{"compound": "clean Ru(0001)", "system": "reaction Ru(EtCp)2 → C14H17Ru* + H* (by C-H scission; Ru(EtCp)2 = bis(ethylcyclopentadienyl)ruthenium) at a full inhibitor layer of diethyl sulfide (bound by Et2S → C2H5S* + C2H5*; 2.5 per nm²), less one molecule per cell,, 1.57 nm² cell", "method": "rev-vdW-DF2//r2SCAN+rVV10", "remark": "not checked against measurements; an unconfirmed saddle; the inhibitors move aside, over an unknown barrier", "apparent barrier (transition state vs. separated reactants) [eV]": -0.07, "activation barrier from the adsorbed state [eV]": 0.61, "transition-state destabilization by the inhibitor (positive if raised), inhibited minus uninhibited surface at their respective best sites [eV]": 1.77}
{"compound": "clean Mo(110)", "system": "reaction MoOF4 → MoOF3* + F* at a full inhibitor layer of bis(dimethylamino)dimethylsilane (bound by SiMe2(NMe2)2 → SiC6H17N2* + ½ H2; 2.0 per nm²), less one molecule per cell,, 1.54 nm² cell", "method": "optB88-vdW//r2SCAN+rVV10", "remark": "not checked against measurements", "apparent barrier (transition state vs. separated reactants) [eV]": -3.98, "activation barrier from the adsorbed state [eV]": 0.08, "E(adsorbed products) − E(separated reactants) [eV]": -4.35}
{"compound": "clean W(110)", "system": "reaction HfCpCl3 → C5H4Cl3Hf* + H* (by C-H scission; HfCpCl3 = trichloro(cyclopentadienyl)hafnium) at a full inhibitor layer of acetic acid (bound by AcOH → C2H3O2* + ½ H2; 7.4 per nm²), 1.48 nm² cell", "method": "optB88-vdW//r2SCAN+rVV10", "remark": "not checked against measurements; from a constrained structure, not a true saddle; the inhibitors move aside, over an unknown barrier", "apparent barrier (transition state vs. separated reactants) [eV]": 4.88, "activation barrier from the adsorbed state [eV]": 5.58, "transition-state destabilization by the inhibitor (positive if raised), inhibited minus uninhibited surface at their respective best sites [eV]": 7.09}
{"compound": "amorphous HfO2 film surface with an areal OH density of 6.7/nm²", "system": "reaction [C2H5S]* + Hf(NMe2)4 → NMe2* + [C2H5S]Hf(NMe2)3 (Hf(NMe2)4 = tetrakis(dimethylamido)hafnium) at a full inhibitor layer of ethanethiol (bound by EtSH + OH* → C2H5S* + H2O; 3.3 per nm²), 1.19 nm² cell", "method": "optB88-vdW//r2SCAN+rVV10", "remark": "not checked against measurements; from a constrained structure, not a true saddle; one patch of a glass that a learned potential made; the products lie above the transition state", "apparent barrier (transition state vs. separated reactants) [eV]": -0.35}